Computed values

r²SCAN gives Ga6C3N2 [R-3m] a stiffness matrix element C33 of 293.0 GPa, a stiffness matrix element C44 of 87.54 GPa, a Poisson's ratio (Voigt–Reuss–Hill average) of 0.238, a longitudinal wave velocity of the polycrystalline aggregate of 6.933 km/s, a speed of sound (shear waves, polycrystal) of 4.065 km/s and an elastic-constant Debye temperature TD of 584.4 K.
PBEsol gives Sc4ZrHg [P4/mmm] a stiffness matrix element C33 of 94.95 GPa, a stiffness matrix element C44 of 54.39 GPa, a Poisson's ratio (Voigt–Reuss–Hill average) of 0.289, a longitudinal wave velocity of the polycrystalline aggregate of 4.420 km/s, a speed of sound (shear waves, polycrystal) of 2.407 km/s and an elastic-constant Debye temperature TD of 283.3 K.
HSE06 predicts that Sr3Ta2ZrO9 [P-3m1] has a stiffness matrix element C33 of 266.1 GPa, a stiffness matrix element C44 of 116.0 GPa, a Poisson's ratio (Voigt–Reuss–Hill average) of 0.309, a longitudinal wave velocity of the polycrystalline aggregate of 6.494 km/s, a speed of sound (shear waves, polycrystal) of 3.415 km/s and an elastic-constant Debye temperature TD of 478.6 K.
PBEsol predicts that YRu2AsP [I4mm] has a stiffness matrix element C33 of 242.5 GPa, a stiffness matrix element C44 of 69.17 GPa, a Poisson's ratio (Voigt–Reuss–Hill average) of 0.275, a longitudinal wave velocity of the polycrystalline aggregate of 5.876 km/s, a speed of sound (shear waves, polycrystal) of 3.273 km/s and an elastic-constant Debye temperature TD of 429.1 K.
r²SCAN predicts that Ti6Ge2Pt [P-62m] (on the lattice of Ti6Ge2Si) has a stiffness matrix element C33 of 160.6 GPa, a stiffness matrix element C44 of 90.99 GPa, a Poisson's ratio (Voigt–Reuss–Hill average) of 0.334, a longitudinal wave velocity of the polycrystalline aggregate of 5.773 km/s, a speed of sound (shear waves, polycrystal) of 2.885 km/s and an elastic-constant Debye temperature TD of 382.0 K.
r²SCAN gives KLuTe2 [R-3m] (same cell size and shape as KGdTe2) a stiffness matrix element C33 of 41.35 GPa, a stiffness matrix element C44 of 17.12 GPa, a Poisson's ratio (Voigt–Reuss–Hill average) of 0.207, a longitudinal wave velocity of the polycrystalline aggregate of 3.021 km/s, a speed of sound (shear waves, polycrystal) of 1.836 km/s and an elastic-constant Debye temperature TD of 182.3 K.
optB88-vdW predicts that Zr3Se2Te4 [P-3m1] has a stiffness matrix element C33 of 36.42 GPa, a stiffness matrix element C44 of 11.25 GPa and a Poisson's ratio (Voigt–Reuss–Hill average) of 0.232.
r²SCAN predicts that Na4WO5 [I4] has a stiffness matrix element C33 of 54.19 GPa, a stiffness matrix element C44 of 44.23 GPa, a Poisson's ratio (Voigt–Reuss–Hill average) of 0.231, a longitudinal wave velocity of the polycrystalline aggregate of 4.445 km/s, a speed of sound (shear waves, polycrystal) of 2.628 km/s and an elastic-constant Debye temperature TD of 374.3 K.
r²SCAN predicts that Al4CN2Se [I-42m] has a stiffness matrix element C33 of 204.8 GPa, a stiffness matrix element C44 of 132.2 GPa, a Poisson's ratio (Voigt–Reuss–Hill average) of 0.238, a longitudinal wave velocity of the polycrystalline aggregate of 8.805 km/s, a speed of sound (shear waves, polycrystal) of 5.166 km/s and an elastic-constant Debye temperature TD of 722.9 K.
PBEsol gives SrIr2SiGe [I4mm] a stiffness matrix element C33 of 147.5 GPa, a stiffness matrix element C44 of 82.04 GPa, a Poisson's ratio (Voigt–Reuss–Hill average) of 0.213, a longitudinal wave velocity of the polycrystalline aggregate of 4.659 km/s, a speed of sound (shear waves, polycrystal) of 2.813 km/s and an elastic-constant Debye temperature TD of 353.4 K.
PBEsol predicts that Al4CN2S [I-42m] has a stiffness matrix element C33 of 207.3 GPa, a stiffness matrix element C44 of 124.4 GPa, a Poisson's ratio (Voigt–Reuss–Hill average) of 0.256, a longitudinal wave velocity of the polycrystalline aggregate of 9.575 km/s, a speed of sound (shear waves, polycrystal) of 5.483 km/s and an elastic-constant Debye temperature TD of 778.9 K.
r²SCAN gives TiMo2AlC2 MAX phase a stiffness matrix element C33 of 393.2 GPa, a stiffness matrix element C44 of 162.4 GPa, a Poisson's ratio (Voigt–Reuss–Hill average) of 0.249, a longitudinal wave velocity of the polycrystalline aggregate of 7.942 km/s, a speed of sound (shear waves, polycrystal) of 4.593 km/s and an elastic-constant Debye temperature TD of 661.7 K.
HSE06 gives CsCaBi [P4/nmm] (P = 3 GPa) a stiffness matrix element C33 of 44.39 GPa, a stiffness matrix element C44 of 4.11 GPa, a Poisson's ratio (Voigt–Reuss–Hill average) of 0.357, a longitudinal wave velocity of the polycrystalline aggregate of 2.783 km/s, a speed of sound (shear waves, polycrystal) of 1.311 km/s and an elastic-constant Debye temperature TD of 128.4 K.
PBEsol predicts that Y2Pt3PdGa2 [P3m1] has a stiffness matrix element C33 of 196.6 GPa, a stiffness matrix element C44 of 50.34 GPa, a Poisson's ratio (Voigt–Reuss–Hill average) of 0.348, a longitudinal wave velocity of the polycrystalline aggregate of 4.184 km/s, a speed of sound (shear waves, polycrystal) of 2.018 km/s and an elastic-constant Debye temperature TD of 256.6 K.
r²SCAN gives Ni2CuIn4 [R-3m] a stiffness matrix element C33 of 102.8 GPa, a stiffness matrix element C44 of 34.13 GPa, a Poisson's ratio (Voigt–Reuss–Hill average) of 0.376, a longitudinal wave velocity of the polycrystalline aggregate of 3.826 km/s, a speed of sound (shear waves, polycrystal) of 1.704 km/s and an elastic-constant Debye temperature TD of 215.5 K.
r²SCAN predicts that Mg2SiTe4 [I-42m] has a stiffness matrix element C33 of 29.90 GPa, a stiffness matrix element C44 of 17.44 GPa, a Poisson's ratio (Voigt–Reuss–Hill average) of 0.314, a longitudinal wave velocity of the polycrystalline aggregate of 3.133 km/s, a speed of sound (shear waves, polycrystal) of 1.630 km/s and an elastic-constant Debye temperature TD of 166.6 K.
HSE06 predicts that AgGaSe2 [P42/m] (on the lattice of AgAlSe2) has a stiffness matrix element C33 of 38.74 GPa, a stiffness matrix element C44 of 1.47 GPa and a Poisson's ratio (Voigt–Reuss–Hill average) of 0.270.
PBEsol gives TaIr3Ga2 [P4/mmm] (at 5 GPa) a stiffness matrix element C33 of 409.4 GPa, a stiffness matrix element C44 of 135.3 GPa, a Poisson's ratio (Voigt–Reuss–Hill average) of 0.315, a longitudinal wave velocity of the polycrystalline aggregate of 5.075 km/s, a speed of sound (shear waves, polycrystal) of 2.637 km/s and an elastic-constant Debye temperature TD of 364.0 K.
PBEsol gives Y4SeS2 [R-3m] a stiffness matrix element C33 of 126.9 GPa, a stiffness matrix element C44 of 40.31 GPa, a Poisson's ratio (Voigt–Reuss–Hill average) of 0.291, a longitudinal wave velocity of the polycrystalline aggregate of 5.035 km/s, a speed of sound (shear waves, polycrystal) of 2.735 km/s and an elastic-constant Debye temperature TD of 318.4 K.
rVV10 predicts that Hf2NbS5Te [P3m1] has a stiffness matrix element C33 of 47.02 GPa, a stiffness matrix element C44 of 11.55 GPa and a Poisson's ratio (Voigt–Reuss–Hill average) of 0.248.
HSE06+D3(BJ) gives ReW3Se7Te [P3m1] a stiffness matrix element C33 of 90.96 GPa, a stiffness matrix element C44 of 33.43 GPa and a Poisson's ratio (Voigt–Reuss–Hill average) of 0.188.
r²SCAN gives BaNi3Si [P4/nmm] a stiffness matrix element C33 of 152.8 GPa, a stiffness matrix element C44 of 47.77 GPa, a Poisson's ratio (Voigt–Reuss–Hill average) of 0.337, a longitudinal wave velocity of the polycrystalline aggregate of 4.536 km/s, a speed of sound (shear waves, polycrystal) of 2.248 km/s and an elastic-constant Debye temperature TD of 292.0 K.
HSE06 predicts that Zr6CuP2 [P-62m] has a stiffness matrix element C33 of 203.7 GPa, a stiffness matrix element C44 of 91.31 GPa, a Poisson's ratio (Voigt–Reuss–Hill average) of 0.258, a longitudinal wave velocity of the polycrystalline aggregate of 6.032 km/s, a speed of sound (shear waves, polycrystal) of 3.445 km/s and an elastic-constant Debye temperature TD of 428.6 K.
PBEsol gives CaGeSeO6 [P312] a stiffness matrix element C33 of 144.0 GPa, a stiffness matrix element C44 of 49.89 GPa, a Poisson's ratio (Voigt–Reuss–Hill average) of 0.276, a longitudinal wave velocity of the polycrystalline aggregate of 6.742 km/s, a speed of sound (shear waves, polycrystal) of 3.750 km/s and an elastic-constant Debye temperature TD of 548.1 K.